With r²SCAN, we obtain for orthorhombic ordered CdSe<sub>0.25</sub>S<sub>0.75</sub> (No. 31) a Fröhlich coupling constant α<sub>h</sub> of 1.3 and a Fröhlich α for electrons of 0.51.

With r²SCAN, we obtain for sulvanite Cu3NbTe4 (P-43m) a Fröhlich coupling constant α<sub>h</sub> of 0.079 and a Fröhlich α for electrons of 0.12.

Calculations on monoclinic As1 F1 Hf1 O4 (No. 12) with r²SCAN yield a Fröhlich coupling constant α<sub>h</sub> of 8.4 and a Fröhlich α for electrons of 3.8.

Calculations on orthorhombic Al4 C1 O4 (No. 36) with r²SCAN yield a Fröhlich coupling constant α<sub>h</sub> of 5.3 and a Fröhlich α for electrons of 1.1.

Calculations on cubic ordered Ga<sub>0.75</sub>Al<sub>0.25</sub>N (No. 215) with r²SCAN yield a Fröhlich coupling constant α<sub>h</sub> of 1.2 and a Fröhlich α for electrons of 0.50.

With r²SCAN, we obtain for 1T-HfSe2 (P-3m1) a Fröhlich coupling constant α<sub>h</sub> of 1.3 and a Fröhlich α for electrons of 1.3.

With r²SCAN, we obtain for tetragonal Al1 F1 O4 Sr3 (No. 140) a Fröhlich coupling constant α<sub>h</sub> of 6.7 and a Fröhlich α for electrons of 2.9.

With r²SCAN, we obtain for 2H-CuScO<sub>2</sub> a Fröhlich coupling constant α<sub>h</sub> of 3.4 and a Fröhlich α for electrons of 1.4.

With r²SCAN, we obtain for monoclinic O8 V2 Zn3 (No. 15) a Fröhlich coupling constant α<sub>h</sub> of 4.6 and a Fröhlich α for electrons of 4.9.

With r²SCAN, we obtain for tetragonal Ba1 Te3 (No. 113) a Fröhlich coupling constant α<sub>h</sub> of 1.4 and a Fröhlich α for electrons of 1.1.

With r²SCAN, we obtain for beta-Y2Si2O7 (C2/m) a Fröhlich coupling constant α<sub>h</sub> of 5.5 and a Fröhlich α for electrons of 2.2.

With r²SCAN, we obtain for triclinic ordered Hf<sub>0.75</sub>Zr<sub>0.25</sub>O<sub>2</sub> (No. 1) a Fröhlich coupling constant α<sub>h</sub> of 3.3 and a Fröhlich α for electrons of 3.3.